r2SCAN predicts that the (100) surface of AgV2O6 (space group P-1) has a surface energy γ of 0.58 J/m2.

ensemble Monte Carlo (on r²SCAN's valleys corrected by HSE06) gives chalcopyrite AgGaSe2 a relative decrease in electron velocity between the peak-velocity field and twice that field of 35 %, a peak electron drift velocity of 1.92 10⁷ cm/s, an electric field to reach 90% of the maximum electron drift velocity of 13 kV/cm, an electron mobility parallel to the electric field (Monte Carlo) of 1600 cm2/V·s, a threshold field E_th for peak electron velocity of 17 kV/cm and an electron ⟨E⟩ at 100 kV/cm of 1.088 eV.

r2SCAN gives EuRu2As2 (space group I4/mmm) an absorption length at 30.4 nm (TDDFT) of 22.5 nm, an absorption length at 58.4 nm (TDDFT) of 12.0 nm, a reflectivity at 30.4 nm (TDDFT) of 0.70 % and a reflectivity at 58.4 nm (TDDFT) of 8.3 %.

r2SCAN gives Ba4Ag3Mn2O4Se4 (space group Ibam, orthorhombic) (remark: the magnetic order is undecided) a net magnetic moment μ of 0.00 μ_B/atom.

r2SCAN predicts that GaP has a ΔE_f of -0.53 eV per atom. When it is measured, the formation enthalpy is -24.4 kcal/mol (sphalerite, 298 K, dissociation pressure).

r2SCAN gives Co3Ni7 (space group C2/m, monoclinic) a ΔE_f of 0.00 eV per atom.

r2SCAN gives ordered Cd0.2Zn0.8Se (space group I-4, tetragonal) a net magnetic moment μ of 0.00 μ_B/atom.

r2SCAN gives Ca2HgTl (space group Fm-3m, cubic) a spin polarization of the current (negative for minority spin) of 0.00 %, a lowest Drude plasma frequency in any crystal direction of 6.20 eV, a maximum plasma frequency over all directions of 6.20 eV, a ρλ figure of merit of 12.0 10⁻¹⁶ Ω m², a ρλ along the best axis of 12.0 10⁻¹⁶ Ω m² and a resistivity–mean free path product along the least favorable axis of 12.0 10⁻¹⁶ Ω m².

PBEsol predicts that RhSn (space group P2_13, cubic) has a net magnetic moment μ of 0.00 μ_B/atom.

r2SCAN gives PdP4 (space group P2_1/c, monoclinic) a bulk modulus B of 95 GPa.

Boltzmann equation in the hybrid HSE06 gives ordered Mg0.25Zn0.75S (space group P-43m, cubic) a relative weight of the Wigner coherence term in κ_lat at room temperature (BTE with the HSE06 hybrid functional) of 1.26 %, a κ_ph anisotropy ratio (max/min, 300 K, HSE06-BTE) of 1.00, a lattice contribution to the thermal conductivity at room temperature, minimized over direction (Boltzmann equation, HSE06 hybrid functional) of 18.59 W/(m·K), an avg. phonon linewidth/frequency (300 K, BTE, HSE06) of 1.27 % and a HSE06 lattice thermal conductivity κ_lat at room temperature, averaged over x, y and z of 18.6 W/(m·K).

the Bethe-Salpeter equation for an X-ray absorption spectrum (on r²SCAN's bands) predicts that ordered CdSe0.5S0.5 (space group I-42d, tetragonal) has a Bethe–Salpeter S 1s photoabsorption cross section at the lowest-energy peak of 0.30 Mb.

r2SCAN predicts that Y3CoO6 (space group R-3, rhombohedral) has a rigidity modulus of 62 GPa and a Young modulus of 166 GPa.

r²SCAN+rVV10 predicts that Ni4InSb (space group Cmcm, orthorhombic) has a volume of 13.9 Å3/atom.

r²SCANh predicts that SrIn2P2 (space group P6_3/mmc, hexagonal) has a static dielectric constant of 15.3.

HSE06 with spin-orbit coupling where it matters, over all directions gives Sr2HoNbO6 (space group I4/m) (remark: without spin-orbit coupling) an average electron effective mass of 0.89 m0.

r2SCAN predicts that the (101) surface of PtGe2 (space group Pnnm) has a workfunction of 4.71 eV.

r2SCAN gives AgPN2 (space group I-42d, tetragonal) a r2SCAN Boltzmann-transport lattice thermal conductivity κ_l along the best-conducting direction at room temperature of 15.03 W/(m·K).

PBEsol predicts that PrSbTe (space group P4/nmm, tetragonal) (remark: 4f moments left out) has a net magnetic moment μ of 0.00 μ_B/atom.

r2SCAN gives the (10-11) CeCu2Zn3 surface (space group P6/mmm, hexagonal) a surface energy γ of 1.38 J/m2.

r2SCAN predicts that Rh3HgPbS2 (space group R-3m, rhombohedral) has a calculated VBM–CBM gap of 0.00 eV.

Boltzmann equation in r²SCAN, with Gd's mass set to 88.9 gives Gd3SbO7 (space group Cmcm, orthorhombic) (temperature: 300, mass of: Gd, mass: 88.9) an average phonon linewidth-to-frequency ratio at room temperature from the r2SCAN Boltzmann transport equation with the mass of one element modified of 7.70 %, a share of κ_lat due to interband phonon tunnelling at room temperature (r2SCAN, Boltzmann equation, mass substitution on one element) of 24.00 %, a four-phonon contribution to the total scattering rate of heat-carrying phonons at room temperature with one element's mass modified (BTE, r2SCAN) of 21.0 % and a phonon MFP at 50% κ_L accumulation at room temperature from the r2SCAN BTE with the atomic mass of one element modified of 16.8 nm.

r2SCAN gives RbOs2O6 β-pyrochlore a maximum on-site magnetic moment of 0.66 μ_B, a J_s of 0.00 T, an abs((N_↑ − N_↓)/(N_↑ + N_↓)) at E_F of 0.00 % and an energy advantage of parallel spin alignment over the best alternative arrangement of -63 meV per magnetic atom.

r2SCAN predicts that Zr6P2N (space group P-62m) has a spectral width of the hyperbolic region of 0.00 eV, a chroma √(a*² + b*²) of 4, a L* value of 79, a CIE a* of -1, a CIELAB yellow-blue coordinate b* of 4 and a lowest of the three principal plasma energies of 1.66 eV.

r2SCAN predicts that the (101) surface of Y2Ni4ZnSi3 (space group P-4m2) (no spin) has a surface energy γ of 1.79 J/m2.

r2SCAN predicts that La2HgS4 (space group I-42d) has a net magnetic moment μ of 0.00 μ_B/atom.

PET-MAD, anharmonic (SCPH), static frequency at 300 K, on a structure that the potential relaxed and DFT didn't predicts that AgIn2AsTe2 (space group I-4m2) (temperature: 300) has a static frequency of the lowest Γ-point optical phonon at room temperature from SCPH with a machine-learned potential of 31 cm^-1.

Meep, on r²SCAN gives CaFe2Si2 (space group I4/mmm) a wire-grid polarizer extinction ratio at 193 nm of 22.7 dB and a wire-grid transmittance T at λ = 193 nm of 28 %.

anisotropic Eliashberg theory in r²SCAN gives TiVN (space group P31m, trigonal) (spin-orbit: if heavy) an anisotropic Migdal–Eliashberg critical temperature T_c (r²SCAN, SOC-corrected where applicable) of 0.3 K.

r2SCAN predicts that the (101) surface of Sc4SeS4 (space group C2/m) has a surface energy γ of 0.58 J/m2.

r2SCAN predicts that NbNiP2 (space group Pnma) has a ΔE_f of -0.80 eV per atom.

HSE06 gives PbPtSe (space group P2_13, cubic) a calculated VBM–CBM gap of 0.13 eV.